Simulation summary

Calculations on the reaction O-H* + Mo(C6H6)2 → O-Mo(C6H6)(C6H6·H)* at a full inhibitor layer of acetic acid (bound by AcOH + OH* → C2H3O2* + H2O; 3.4 per nm²), less one molecule per cell, on amorphous SiO2 with 4.1×10¹⁴ OH/cm² (surface cell area 1.45 nm²) with rev-vdW-DF2//r2SCAN+rVV10 (remark: not checked against measurements; a structure isn't fully relaxed; an unconfirmed saddle; one patch of a glass that a learned potential made; the slab has a lower form) yield a transition-state energy relative to the separated reactants of 1.20 eV and a transition-state destabilization by the inhibitor (positive if raised), inhibited minus uninhibited surface at their respective best sites of 1.18 eV.